Relaxed structures from a DFT study of the gas-phase ligand exchange PtH(CH3)(CO)2 + BH3 → PtH2(CO)2 + BH2CH3

They can include metastable forms and fragments. Learned potentials proposed many of the starting structures.

The products' complex (1 B, 3 C, 7 H, 2 O and 1 Pt atoms, singlet), relaxed in ωB97X-D3(BJ):
14
pbc="F F F"
Pt -1.159 0.03 0.415
C 2.256 0.442 -0.075
H 2.139 1.043 0.84
H 3.007 -0.338 0.136
H 2.695 1.097 -0.847
C -1.966 -1.131 -1.024
O -2.379 -1.784 -1.845
C -2.701 0.387 1.428
O -3.613 0.624 2.066
H -0.451 0.925 1.499
B 0.885 -0.204 -0.583
H 0.89 -0.886 -1.581
H 0.008 0.768 -0.81
H 0.389 -0.973 0.381

The reactants' complex (1 B, 3 C, 7 H, 2 O and 1 Pt atoms, singlet), relaxed in ωB97X-D3(BJ):
14
pbc="F F F"
Pt -0.544 0.239 -0.088
C 1.262 0.977 -0.797
H 1.452 1.989 -0.412
H 2.053 0.302 -0.446
H 1.273 1.007 -1.897
C -1.312 1.715 -0.961
O -1.746 2.619 -1.499
C -2.216 -0.576 0.654
O -3.14 -1.06 1.085
H 0.413 -0.324 1.44
B 0.587 -1.488 0.901
H -0.054 -2.301 1.516
H 0.191 -1.487 -0.331
H 1.782 -1.611 0.833
